DFT results

We ran r²SCAN on Ni at the Ir/TiN coincidence phase boundary with (111) planes facing each other and Ti-terminated TiN (area per solute 1.02 nm², supercell with 16:13 surface cells, rotation angle 13.9°, in-plane strains in TiN of 0.8% and 0.8%) (remark: this method missed its lab check; an idealized interface, with no sites tried inside the TiN; the conductor would break within itself first) and found that its Rice-Wang embrittlement energy per solute atom, signed negative for embrittlers and positive for cohesion enhancers, solute ending up on the Ir fracture surface is -0.03 eV and its change in work of separation per unit area (solute on the Ir fracture surface) is 0.00 J m-2.
When Mg-substituted wurtzite AlN, 6.25% on cation sites, with 2.08% of N sites vacant to compensate (relaxed lattice parameters and positions (zero stress), one Al$_{45}$Mg$_{3}$N$_{47}$ SQS, no configurational averaging) is calculated with r2SCAN+rVV10 (remark: this method missed its lab check), the ε∞ (E ⊥ c) is 4.27 and the ε$_{∞}$ parallel to c is 4.50.
We ran optB88-vdW//rev-vdW-DF2 on c-BBB/Ru(0001) (remark: the same calculation in rev-vdW-DF2 missed its lab check; some starts fell apart, so it may be short-lived) and found that its E$_{f}$ (vs. BH$_{3}$(g), H$_{2}$(g)) is -2.64 eV.
When hexagonal PdBi [P6$_{3}$/mmc] is calculated with RPBE + Boltzmann transport with electron-phonon scattering (remark: the same calculation in r2SCAN missed its lab check), the phonon-limited electrical resistivity along a at 295 K is 12.3 μΩ-cm, the phonon-limited electrical resistivity along c at 295 K is 16.2 μΩ-cm, the electron-phonon resistivity ρ$_{e}$-ph at 295 K (inverse of the orientationally averaged conductivity) is 13.4 μΩ-cm and the phonon-limited electron mean free path at 295 K, calculated as ρλ divided by the phonon-limited resistivity is 7.89 nm.
When Al-substituted polar orthorhombic Hf$_{0.5}$Zr$_{0.5}$O$_{2}$ with Al on 6.25% of cation sites and 1.56% of the O sites vacant to compensate it ((111) layer under equibiaxial strain of +1%, one Hf$_{15}$Zr$_{15}$Al$_{2}$O$_{63}$ special quasi-random cell, domain-wall-free polarization reversal through the tetragonal phase) is calculated with GGA-PBEsol (remark: not checked against measurements; the tetragonal structure is distorted), the polarisation switching barrier is 45.8 meV per formula unit, the ΔE between final and initial polarization states, E$_{final}$ − E$_{initial}$, with dopants kept on their original sites is 35.0 meV per formula unit and the P$_{s}$ along c (ΔP/2) is 42.5 μC cm⁻².
We ran a collision-limit estimate on r2SCAN-D4//PBE0-D3(BJ) on the gas-phase reaction In(NHMe)3 → In(NHMe)2 + NHMe (remark: not checked against measurements) and found that its upper bound on log10(k∞/s⁻¹) at 200 °C is -5.3, its upper bound on log10(k∞/s⁻¹) at 300 °C is -1.0 and its upper bound on log10(k∞/s⁻¹) at 400 °C is 2.1.
We ran r2SCAN + defect scattering theory on off-center Cl on Ti's site in Al2Ti [Cmmm] (with the a axis shorter than b) (remark: not checked against measurements) and found that its average residual resistivity per at.% over crystal directions, dilute limit is 56.4 μΩ cm per at.%, its specific residual resistivity along the a axis (dilute limit) is 37.4 μΩ cm per at.%, its b-axis residual resistivity per atomic percent in the dilute limit is 57.4 μΩ cm per at.% and its c-axis residual resistivity per atomic percent in the dilute limit is 74.3 μΩ cm per at.%.
When the reaction N-H* + SiMe3Cl → N-SiMe3* + HCl (SiMe3Cl = chlorotrimethylsilane) on amorphous Si$_{3}$N$_{4}$ with surface densities of 4.3 NH$_{2}$ and 4.3 NH per nm² (A = 1.16 nm², P = 10 Pa) is calculated with transition-state theory on r2SCAN+rVV10 (remark: this method missed its lab check on sticking probabilities; its edge-sharing tetrahedra may be unusually reactive; one patch of a glass that a learned potential made; the adsorbed by-product has given its proton to another atom; the slab has a lower form), the log10 of the backward rate constant (s⁻¹) at 250 °C is 1.8.
We ran ωB97M-V/SMD//B3LYP-D4 on the aqueous cleavage of the Si-O bond of Si(OH)3-OSiH3 (a cluster model of SiO2) by H2F3⁻ (3 further explicit waters, etchant at 1 mol/L, associative path) (remark: this method missed its lab check) and found that its ΔG$_{RC}$ relative to isolated reactants (T = 25 °C) is 11.3 kJ/mol, its G$_{rel}$ of the Si–F bond-forming, H-transfer transition state TS1 (25 °C, zero at separated reactants) is 45.7 kJ/mol, its relative free energy ΔG of the adduct IM1 at 25 °C (separated reactants taken as zero) is 23.3 kJ/mol, its relative Gibbs energy of TS2 (hydrogen transfer, 25 °C, separated reactants as zero) is 33.2 kJ/mol, its relative Gibbs energy of the adduct INT2 (25 °C, separated reactants as zero) is 28.8 kJ/mol and its relative Gibbs energy of the third transition state (hydrogen transfer, 25 °C, separated reactants = 0) is 38.1 kJ/mol.
When a Ga atom (bonded to 4 N at 1.94 to 1.97 Å; 3.4 Å from the defect's centre; 3.9 Å into the GaN from the interface at the N face (000-1) of GaN) at interstitial H (charge +1; 5.2 Å into the GaN from the interface at the N face (000-1) of GaN) in a stack of SiO$_{2}$ on polar-face GaN is calculated with PBEsol ΔSCF on HSE06 geometries (remark: atoms' shifts narrowly missed their lab check; one small model of the interface), the Ga 2p core-level shift relative to the same atom in the defect-free structure is 0.28 eV, the Ga 2p ΔBE, initial-state part (with defect minus without, same atom) is 0.29 eV and the final-state (screening) contribution to the Ga 2p binding energy shift relative to the same atom in the defect-free structure is -0.01 eV.
When the reaction CCCCC* → CCC* + C2* on Mo(110) is calculated with optB88-vdW//rev-vdW-DF2 (remark: not checked against measurements), the Δ$_{r}$E for separately adsorbed species is -0.93 eV.
When initially clean amorphous HfO$_{2}$ with 2.5 O atoms per nm² each replaced by 2 Cl (1.20 nm^2 surface supercell) is calculated with rev-vdW-DF2//r2SCAN+rVV10 (remark: a rebuilt layer, which a real surface needn't reach; one patch of a glass that a learned potential made), the shift of the vacuum level from the unmodified surface, relative to the potential deep in the slab is 0.73 eV.